DFT results

Task: estimate the r2SCAN result for a (100) slab of CsNa2BO3 (about 9 Å thick, with Se for the outermost O).
Answer: ionization energy 3.52 eV

Task: estimate the PBEsol result for the (11-20) surface of AuAlTe2 (R3m) (8.9 Å film).
Answer: ionization energy 5.31 eV

Q: What does HSE06 give for chalcopyrite LiInTe2(110) surface (6.9 Å film)?
A: The ionization energy is 6.03 eV.

Q: What does WC give for a (10-10) slab of CdSe (about 11 Å thick, with S for the outermost Se)?
A: The ionization energy is 5.92 eV.

Task: estimate the LDA result for the (11-20) surface of rhombohedral Bi (R-3m) (6.9 Å film).
Answer: ionization energy 4.73 eV

Task: estimate the r2SCAN result for an ultrathin sheet of WSSe (P-3m1) (1 layer) (remark: doubtful).
Answer: ionization energy 5.94 eV

Task: estimate the revPBE+D3(BJ) result for an ultrathin sheet of Sn3Se5S (R3) (2 layers) (remark: doubtful).
Answer: ionization energy 6.00 eV

Q: What does PBEsol give for ScYAlN3(11-20) surface (P3m1) (6.3 Å film)?
A: The ionization energy is 3.37 eV.

Q: What does PBEsol give for a (110) slab of SiO2 (about 11 Å thick, with Se for the outermost O)?
A: The ionization energy is 6.48 eV.

Q: What does PBEsol give for Al2PSb(11-20) surface (R3m) (10.3 Å film)?
A: The ionization energy is 4.99 eV.

Task: estimate the HSE06@PBE result for LiInAsCl(11-20) surface (R3m) (8.4 Å film).
Answer: ionization energy 5.67 eV

Q: What does PBEsol give for α-PbO2-type SnO2(100) surface (Pbcn) (4.7 Å film)?
A: The ionization energy is 7.90 eV.
As measured, SnO2 (P42/mnm) has an ionisation energy of 8.6 eV.

Q: What does HSEsol give for rhombohedral Al4C3(11-20) surface (R-3m) (8.3 Å film)?
A: The ionization energy is 5.27 eV.

Q: What does PBE+D3(BJ) give for an ultrathin sheet of HfZr2Se6 (R-3) (2 layers)?
A: The ionization energy is 5.47 eV.

Q: What does r2SCAN give for chalcopyrite-type NaPN2(110) surface (8.8 Å film)?
A: The ionization energy is 5.45 eV.

Task: estimate the r2SCAN result for In2Al2N3P(010) surface (Cm) (7.0 Å film).
Answer: ionization energy 5.59 eV

Q: What does PBEsol give for rock-salt AgCl(001) surface (11.2 Å film)?
A: The ionization energy is 5.66 eV.
Experimentally, AgCl (Fm-3m) has an ionisation energy of 6 eV (photoemission threshold).

Task: estimate the PBE result for 4H-SiC(10-10) surface (10.7 Å film, hydrogen-capped).
Answer: ionization energy 5.00 eV

Q: What does HSE06@PBE give for LaLuS3(100) surface (P2_1/m) (6.9 Å film)?
A: The ionization energy is 6.05 eV.

Task: estimate the r2SCAN result for a sheet of GeSb2Se4 (R3m) (1 layer) (remark: doubtful).
Answer: ionization energy 5.81 eV

Q: What does PBEsol give for the (11-20) surface of InGaZnO4 (R3m) (8.2 Å film)?
A: The ionization energy is 6.03 eV.

Q: What does PBE+D3(BJ) give for an ultrathin sheet of Sn2GeSe6 (P-31m) (2 layers)?
A: The ionization energy is 5.79 eV.

Task: estimate the HSE06 result for the (11-20) surface of In3As2Sb (P3m1) (6.6 Å film).
Answer: ionization energy 5.18 eV

Q: What does r2SCAN give for an ultrathin sheet of Zr2TiSnS5Se3?
A: The ionization energy is 6.16 eV.